First-principles data

Q: What does LDA give for a bilayer of ZrSSe (Se-Zr-S from the bottom) on GaSe sliding from AbbA BaC to AbbA CbA stacking (stacking written from the bottom layer up, anion sites capitalized, lattice mismatch fully accommodated by strain) (remark: not checked against measurements; the LDA lacks long-range dispersion)?
A: The interlayer binding energy (in AbbA CbA stacking) is 12.26 meV/Å².

Q: What does binary-encounter-Bethe (BEB) theory on G0W0 levels//ωB97X-D3(BJ) give for gaseous RhH (name: rhodium monohydride) (remark: not checked against measurements)?
A: The maximum total electron-impact ionization cross section is 7.79 Å² and the electron kinetic energy at the ionisation cross-section peak (E_peak) is 69 eV.

Q: What does harmonic transition-state theory on RPBE//rev-vdW-DF2 give for the transfer of one iodine atom from CH₃CH₂I* to the surface, leaving C₂H₅*, on Mo(110) initially covered with 2.3 EtCp groups/nm² (periodic surface cell of 1.75 square nanometres) (remark: the barrier may be too high, as the path starts above the reactants' lowest state; the barrier may be too low, as DFT didn't follow the whole path)?
A: The log10 k_b (s⁻¹ per site, unit coverages) at 300 °C is 0.0.

Task: estimate the PBEsol at r2SCAN's lattice result for B_Ga-Gaᵢ in wurtzite gallium nitride in P6₃mc (defect charge 0, Cs point symmetry).
Answer: B-N bond distance at the defect site 1.327 Å

Task: estimate the PBEsol on HSE06 geometries result for Mn_Si in zincblende Si₀.₅Ge₀.₅ (an ordered alloy, charge -1, spin 2, about Cs symmetry, nucleus: Si with 4 Ge at 2.37 to 2.41 Å, 3.95 Å from the atom with the most spin, mean of 2 alike) (remark: may be spin-contaminated).
Answer: net spin within the atom's Voronoi cell 0.016 electrons

Task: estimate the r2SCAN result for (101) cleavage of SiO₂ (silica) in P4₁2₁2 (α-cristobalite structure, cut between atomic planes 0.43 Å apart, with O outermost on both sides) (remark: not checked against measurements; may depend on the slab's thickness; the slab may have begun to change phase, so it may depend on the thickness; the clean faces are a reconstruction, which may need heat to form).
Answer: relaxed work of separation W_sep in the 1×1 surface cell (both surfaces combined) 1.769 J/m²

Q: What does r2SCAN+rVV10 give for a single P adatom on the Rh(111) surface (remark: this method missed its lab check on barriers; the slab's magnetism may be an artefact)?
A: The lowest-barrier direction's hop activation energy is 0.465 eV.

Task: estimate the B3LYP-D4/C-PCM result for the hydrolysis of the Si-Si bond in SiH(SiH₃)₂-SiH₃ (a cluster model of silicon) in aqueous solution (no added explicit waters, c(etchant) = 1 mol dm⁻³, adduct-free direct pathway) (remark: this method missed its lab check).
Answer: Gibbs free energy increase at 25 °C between the two points that define the ωB97M-V barrier 193.0 kJ mol⁻¹

Q: What does PBEsol on HSE06 geometries give for Ga on P's site in zinc-blende InP in F-43m (charge -1, spin 1/2, about C1 symmetry, nucleus: P with 4 In at 2.56 to 2.58 Å, 4.21 Å from the atom with the most spin) (remark: the isotropic part lacks core polarization; in a test radical the isotropic part was over 25% off the all-electron value)?
A: The ³¹P Fermi contact hyperfine constant is 72.3 MHz and the axial hyperfine parameter b of phosphorus-31 (with A∥ = a + 2b) is 21.6 MHz.

Task: estimate the r2SCAN+rVV10 result for the band of the antisymmetric Hf-N stretch of N bonded to two C and Hf (mixed with the rock of CH3 bonded to N; one mode per cell) at the reacting site after the step O-H* + Hf(NMe2)4 → O-Hf(NMe2)3* + HNMe2 on hydroxylated MgO(111), with 13.1 bridging OH per nm² (slab model with a cell area of 0.9 nm²) (remark: such values missed their lab check in r2SCAN+rVV10; the product may have lower forms).
Answer: vibrational frequency in the harmonic approximation 498 cm^-1 and harmonic wavenumber after deuteration (H → D) 432 cm^-1

Task: estimate the rev-vdW-DF2 result for the band of the Zr-O stretch of O bonded to Hf and Zr (mixed with the antisymmetric Zr-O stretch of O bonded to Hf and three Zr; one mode per cell) at the reacting site before the step O-HfCl3* + H2O → O-HfCl2(OH)* + HCl (earlier: HfCl4 binds at O-H and loses Cl as HCl) on hydroxylated m-ZrO₂(-111) with 4.5 bridging OH/nm² (slab model with a cell area of 1.3 nm²) (remark: such values missed their lab check in r2SCAN+rVV10; less sure, as it couples to atoms that were held).
Answer: vibrational frequency in the harmonic approximation 577 cm^-1

Q: What does ωB97X-D3(BJ) give for the homogeneous gas reaction HfCl₄ + GeH₃ → HfCl₃ + GeH₃Cl (abstraction route)?
A: The doublet TS entropy relative to isolated reactants (T = 298 K, p = 1 bar) is -135.1 J/(mol K) and the ΔE_ZPE (doublet TS minus separated reactants) is 10.0 kJ mol⁻¹.